Computed values

According to DD-r²SCAN, Tc on Ti's site in rutile TiO2 in P42/mnm (net spin 2 μB at charge -1 and 3 μB at charge -2) (remark: depends on the cell's size; from an extrapolated curve; such values missed their lab check) has a reorganization energy in charge state -2, from the optimized geometry of charge state -1 of 0.72 eV and a Huang–Rhys factor in charge state -2, starting from the geometry of charge state -1 of 17.
According to DD-r²SCAN, C at the O position in baddeleyite (zirconium oxide) (O site surrounded by 3 Zr atoms averaging 2.09 Å away, m_tot(q = +5) = 1 μB, m_tot(q = +4) = 0 μB, q = +5 not in its ground-state configuration) (remark: it has rearranged away from the named sites; one charge is never the lowest (negative U); such values missed their lab check) has a reorganization energy in charge state +5, from the optimized geometry of charge state +4 of 2.05 eV and a reorganization energy in charge state +4, from the optimized geometry of charge state +5 of 1.85 eV.
At the DFT-HSE06 level, Ta at the Hf position adjacent to N at the O position in monoclinic hafnium dioxide (O site surrounded by 3 Hf atoms averaging 2.08 Å away, m_tot(q = +3) = 1 μB, m_tot(q = +2) = 0 μB, q = +3 not in its ground-state configuration) (remark: one charge is never the lowest (negative U); the pair isn't bound at some charges; such values missed their lab check) shows a reorganization energy in charge state +3, from the optimized geometry of charge state +2 of 1.28 eV, a Huang–Rhys factor in charge state +3, starting from the geometry of charge state +2 of 32, an effective vibrational energy ħΩ of the charge +3 state along the +3/+2 configuration coordinate of 35 meV, a reorganization energy in charge state +2, from the optimized geometry of charge state +3 of 1.33 eV, a Huang–Rhys factor in charge state +2, starting from the geometry of charge state +3 of 33 and an effective vibrational energy ħΩ of the charge +2 state along the +3/+2 configuration coordinate of 35 meV.
According to DD-r²SCAN, As at the Al position in aluminium nitride (spin magnetic moments of 1 and 0 μB in charge states +1 and 0, respectively) (remark: one charge is never the lowest (negative U); such values missed their lab check) has a reorganization energy in charge state +1, from the optimized geometry of charge state 0 of 1.50 eV and a reorganization energy in charge state 0, from the optimized geometry of charge state +1 of 1.50 eV.
At the HISS level, Sb on Si's site next to Te on Si's site in diamond cubic Si in Fd-3m (net spin 0 μB at charge +1 and 1 μB at charge 0) (remark: it has rearranged away from the named sites; depends on the cell's size; such values missed their lab check) shows a reorganization energy in charge state +1, from the optimized geometry of charge state 0 of 0.03 eV, a Huang–Rhys factor in charge state +1, starting from the geometry of charge state 0 of 1.5, an effective vibrational energy ħΩ of the charge +1 state along the +1/0 configuration coordinate of 22 meV, a reorganization energy in charge state 0, from the optimized geometry of charge state +1 of 0.03 eV, a Huang–Rhys factor in charge state 0, starting from the geometry of charge state +1 of 1.4 and an effective vibrational energy ħΩ of the charge 0 state along the +1/0 configuration coordinate of 21 meV.
According to DFT-HSE06, interstitial H adjacent to a Si-site vacancy in 4H-carborundum (quasi-cubic Si site, spin moment 1 μB in charge state -2 and 0 μB in charge state -3) (remark: such values missed their lab check) has a reorganization energy in charge state -2, from the optimized geometry of charge state -3 of 0.36 eV, a Huang–Rhys factor in charge state -2, starting from the geometry of charge state -3 of 4.9, an effective vibrational energy ħΩ of the charge -2 state along the -2/-3 configuration coordinate of 65 meV, a reorganization energy in charge state -3, from the optimized geometry of charge state -2 of 0.41 eV, a Huang–Rhys factor in charge state -3, starting from the geometry of charge state -2 of 5.3 and an effective vibrational energy ħΩ of the charge -3 state along the -2/-3 configuration coordinate of 70 meV.
According to HISS, a N-site vacancy adjacent to Ti at the Si position in beta-trisilicon tetranitride (N site surrounded by 3 Si atoms averaging 1.73 Å away, m_tot(q = +3) = 0 μB, m_tot(q = +2) = 1 μB, q = +3 not in its ground-state configuration) (remark: one charge is never the lowest (negative U); such values missed their lab check) has a reorganization energy in charge state +3, from the optimized geometry of charge state +2 of 1.48 eV, a Huang–Rhys factor in charge state +3, starting from the geometry of charge state +2 of 41, an effective vibrational energy ħΩ of the charge +3 state along the +3/+2 configuration coordinate of 32 meV, a reorganization energy in charge state +2, from the optimized geometry of charge state +3 of 0.86 eV, a Huang–Rhys factor in charge state +2, starting from the geometry of charge state +3 of 19 and an effective vibrational energy ħΩ of the charge +2 state along the +3/+2 configuration coordinate of 37 meV.
According to DFT-HSE06, O on C's site next to a vacancy of C in C in Fd-3m (net spin 2 μB at charge 0 and 3 μB at charge -1) (remark: the spin is unsure; such values missed their lab check) has a reorganization energy in charge state 0, from the optimized geometry of charge state -1 of 0.97 eV, a Huang–Rhys factor in charge state 0, starting from the geometry of charge state -1 of 12, an effective vibrational energy ħΩ of the charge 0 state along the 0/-1 configuration coordinate of 83 meV, a reorganization energy in charge state -1, from the optimized geometry of charge state 0 of 1.41 eV, a Huang–Rhys factor in charge state -1, starting from the geometry of charge state 0 of 18 and an effective vibrational energy ħΩ of the charge -1 state along the 0/-1 configuration coordinate of 78 meV.
At the HISS level, substitutional N adjacent to substitutional C in germanium (total magnetic moment 0 μB for q = -1 and 1 μB for q = -2, metastable configuration at q = -1) (remark: it has rearranged away from the named sites; one charge is never the lowest (negative U); such values missed their lab check) shows a reorganization energy in charge state -1, from the optimized geometry of charge state -2 of 0.11 eV, a Huang–Rhys factor in charge state -1, starting from the geometry of charge state -2 of 11, an effective vibrational energy ħΩ of the charge -1 state along the -1/-2 configuration coordinate of 10 meV, a reorganization energy in charge state -2, from the optimized geometry of charge state -1 of 0.13 eV, a Huang–Rhys factor in charge state -2, starting from the geometry of charge state -1 of 12 and an effective vibrational energy ħΩ of the charge -2 state along the -1/-2 configuration coordinate of 11 meV.
According to DD-r²SCAN, Rh on Ga's site in β-Ga2O3 in C2/m (on the Ga site with 6 O neighbours at a mean 2.00 Å, net spin 1 μB at charge +1 and 0 μB at charge 0) (remark: such values missed their lab check) has a reorganization energy in charge state +1, from the optimized geometry of charge state 0 of 0.79 eV, a Huang–Rhys factor in charge state +1, starting from the geometry of charge state 0 of 13, an effective vibrational energy ħΩ of the charge +1 state along the +1/0 configuration coordinate of 53 meV, a reorganization energy in charge state 0, from the optimized geometry of charge state +1 of 0.81 eV, a Huang–Rhys factor in charge state 0, starting from the geometry of charge state +1 of 13 and an effective vibrational energy ħΩ of the charge 0 state along the +1/0 configuration coordinate of 53 meV.
At the DFT-HSE06 level, Re at the Ga position in CuAu-I ordered In0.5Ga0.5As in No. 115 (spin magnetic moments of 1 and 0 μB in charge states +1 and 0, respectively) (remark: such values missed their lab check) shows a reorganization energy in charge state +1, from the optimized geometry of charge state 0 of 0.07 eV, a Huang–Rhys factor in charge state +1, starting from the geometry of charge state 0 of 3.6, an effective vibrational energy ħΩ of the charge +1 state along the +1/0 configuration coordinate of 18 meV, a reorganization energy in charge state 0, from the optimized geometry of charge state +1 of 0.07 eV, a Huang–Rhys factor in charge state 0, starting from the geometry of charge state +1 of 3.5 and an effective vibrational energy ħΩ of the charge 0 state along the +1/0 configuration coordinate of 19 meV.
According to DFT-r2SCAN, Ru at the Zn position in zinc(II) oxide (spin magnetic moments of 5 and 4 μB in charge states +1 and 0, respectively) (remark: one charge would lose its carrier to a band; such values missed their lab check) has a reorganization energy in charge state +1, from the optimized geometry of charge state 0 of 0.85 eV, a Huang–Rhys factor in charge state +1, starting from the geometry of charge state 0 of 37, an effective vibrational energy ħΩ of the charge +1 state along the +1/0 configuration coordinate of 19 meV, an effective vibrational energy ħΩ of the charge 0 state along the +1/0 configuration coordinate of 18 meV and a full width at half maximum of the emission band at 0 K for hole capture at charge 0 of 0.37 eV.
According to DFT-r2SCAN, an oxygen divacancy in ordered Hf0.5Zr0.5O2 in No. 7 (on the O site with 2 Hf + 2 Zr neighbours at a mean 2.19 Å and the O site with 2 Hf + 2 Zr neighbours at a mean 2.19 Å, net spin 0 μB at charge 0 and 1 μB at charge -1, metastable configuration at charge 0) (remark: one charge is never the lowest (negative U); such values missed their lab check) has a reorganization energy in charge state 0, from the optimized geometry of charge state -1 of 0.66 eV, a Huang–Rhys factor in charge state 0, starting from the geometry of charge state -1 of 16, an effective vibrational energy ħΩ of the charge 0 state along the 0/-1 configuration coordinate of 30 meV and an effective vibrational energy ħΩ of the charge -1 state along the 0/-1 configuration coordinate of 28 meV.
At the DFT-r2SCAN level, interstitial Fe in alpha-aluminium oxide (total magnetic moment 2 μB for q = +2 and 3 μB for q = +1, metastable configuration at q = +2) (remark: a lower electronic state was found; such values missed their lab check) shows a reorganization energy in charge state +2, from the optimized geometry of charge state +1 of 1.39 eV, a Huang–Rhys factor in charge state +2, starting from the geometry of charge state +1 of 17, an effective vibrational energy ħΩ of the charge +2 state along the +2/+1 configuration coordinate of 74 meV, a reorganization energy in charge state +1, from the optimized geometry of charge state +2 of 1.43 eV, a Huang–Rhys factor in charge state +1, starting from the geometry of charge state +2 of 18 and an effective vibrational energy ħΩ of the charge +1 state along the +2/+1 configuration coordinate of 74 meV.
According to DFT-r2SCAN, Os at the Ti position in antiferrodistortive strontium titanium oxide (spin magnetic moments of 3 and 2 μB in charge states +1 and 0, respectively) (remark: depends on the cell's size; may include a distortion of the host itself; such values missed their lab check) has a reorganization energy in charge state +1, from the optimized geometry of charge state 0 of 0.67 eV, a Huang–Rhys factor in charge state +1, starting from the geometry of charge state 0 of 15, an effective vibrational energy ħΩ of the charge +1 state along the +1/0 configuration coordinate of 30 meV, a reorganization energy in charge state 0, from the optimized geometry of charge state +1 of 0.59 eV, a Huang–Rhys factor in charge state 0, starting from the geometry of charge state +1 of 13 and an effective vibrational energy ħΩ of the charge 0 state along the +1/0 configuration coordinate of 29 meV.
At the DD-r²SCAN level, a N interstitial adjacent to Fe at the Ga position in gallium(III) nitride (total magnetic moment 3 μB for q = +1 and 4 μB for q = 0, metastable configuration at q = +1) (remark: may be a broken-symmetry spin state; such values missed their lab check) shows a reorganization energy in charge state +1, from the optimized geometry of charge state 0 of 0.67 eV, a Huang–Rhys factor in charge state +1, starting from the geometry of charge state 0 of 13, an effective vibrational energy ħΩ of the charge +1 state along the +1/0 configuration coordinate of 45 meV, a reorganization energy in charge state 0, from the optimized geometry of charge state +1 of 0.70 eV, a Huang–Rhys factor in charge state 0, starting from the geometry of charge state +1 of 13 and an effective vibrational energy ħΩ of the charge 0 state along the +1/0 configuration coordinate of 48 meV.